First-principles data

Calculations on CaSiF6 (space group R-3) with r2SCAN meta-GGA yield a m*$_{h}$,∥c of 35 m₀.
With r2SCAN meta-GGA, we obtain for TiCrMn$_{2}$ (space group Fm-3m, cubic) a shortest Cr–Mn distance of 2.63 angstrom and a shortest Ti–Mn distance of 2.63 angstrom.
With r2SCAN meta-GGA, we obtain for FeCo (space group P2$_{1}$/m, monoclinic) a bare plasma frequency ω$_{pl}$ of 6.76 eV, a v$_{F}$,rms of 6.66 ×10⁵ m/s, a ρ$_{0}$ × λ of 9.19 ×10⁻¹⁶ Ω m², a ħω_p,min of 6.64 eV, a ħω_p (max) of 6.82 eV and a ρ$_{0λ}$ along the best axis of 8.93 ×10⁻¹⁶ Ω m².
Calculations on NiS$_{2}$O$_{6}$F$_{2}$ (space group P-3, trigonal) with r²SCAN+U+rVV10 yield a modulus of elasticity in shear of 21.7 GPa, an elastic modulus (E) of 50.8 GPa, a negative ratio of transverse to axial strain of 0.17, a calculated density of 3.08 g/cm3, an incompressibility K of 24.7 GPa and a universal anisotropy index A^U of 1.3.
Calculations on CaPtGa$_{6}$ (space group P4/mmm, tetragonal) with r2SCAN meta-GGA yield a total DOS at the Fermi energy calculated with SOC of 0.27 per eV per atom.
Calculations on Cs3Mo2O7Br (space group P63/mmc) with r²SCAN with spin–orbit coupling yield a valence-band spin-splitting energy of 0.00 meV, a linear spin-splitting coefficient for holes of 0.00 eV Å, a spin-orbit-induced spin splitting in the conduction band of 0.00 meV and a spin-splitting coefficient α for conduction electrons of 0.00 eV Å.
With r2SCAN meta-GGA, we obtain for CoRhSb$_{2}$ (space group P-3m1, trigonal) a free-carrier plasma energy without interband screening of 4.74 eV, an energy of the lowest-lying plasmon of 17.92 eV, a localised surface plasmon Q factor (−ε$_{1}$/ε$_{2}$) for 633 nm light of 0.20, a solar absorptance α$_{s}$ (opaque) of 43 %, a daylight transmittance of a 10 nm film of 35 % and an average interband ε₂ between 800 and 2500 nm of 33.
Calculations on CsCeGeSe4 (space group P21) with r²SCAN+rVV10 yield a m$_{e}$*[010] of 1.5 m₀ and an effective mass of electrons at an angle of 6° to the normal of the (100) plane of 20 m₀.